Q: What does DFT-r2SCAN give for Hf24 In1 Si15 [Imm2]?
A: The E_f is -0.79 eV atom⁻¹.

Q: What does DFT-r2SCAN give for Ir (no spin)?
A: The E_f is 0.00 eV atom⁻¹.

Q: What does DFT-r2SCAN give for Te2 Ti3 [I4/mmm]?
A: The E_f is -0.63 eV atom⁻¹.

Q: What does DFT-r2SCAN give for Cr1 H3 Na1 O6 Rb2 [R3] (no spin)?
A: The E_f is -1.59 eV atom⁻¹.

Q: What does r2SCANh give for Mg16 S15 Se1 [I-43m]?
A: The E_f is -1.66 eV atom⁻¹.

Task: estimate the r2SCAN+rVV10 result for Ag1 In3 Sb2 Te2 [P-4m2].
Answer: E_f -0.26 eV atom⁻¹

Q: What does DFT-HSE06 give for Cd1 O5 Ti2 [Cmcm]?
A: The E_f is -2.65 eV atom⁻¹.

Task: estimate the r2SCAN+rVV10 result for In2 Te5 [Cmcm] (no spin).
Answer: E_f -0.14 eV atom⁻¹
Measurements on In2 Te5 (phase not stated) find a formation enthalpy of -175.3 kJ/mol, or -0.2596 eV/atom (298.15 K).

Q: What does DFT-r2SCAN give for Hg2Ge2AsP3 [C2]?
A: The E_f is 0.00 eV atom⁻¹.

Task: estimate the DFT-r2SCAN result for SrAu2O4 [I41/a].
Answer: E_f -1.24 eV atom⁻¹

Q: What does optB86b-vdW give for Ca1 Sn4 Te5 [I4/mmm]?
A: The E_f is -0.57 eV atom⁻¹.

Q: What does r2SCAN+rVV10 give for Ag2 Hg1 Se4 Si1 [I-42m]?
A: The E_f is -0.29 eV atom⁻¹.

Q: What does r2SCAN+U give for Mo1 O6 Y2 [P212121]?
A: The E_f is -3.15 eV atom⁻¹.

Task: estimate the r2SCANh result for Li16Tl15Zn16AuS32 [P1].
Answer: E_f -0.95 eV atom⁻¹

Q: What does DFT-r2SCAN give for Sr2FeAlO6 [P4/mmm]?
A: The E_f is -2.62 eV atom⁻¹.

Task: estimate the DFT-r2SCAN result for MgZr3Zn4 [I4/mmm].
Answer: E_f -0.29 eV atom⁻¹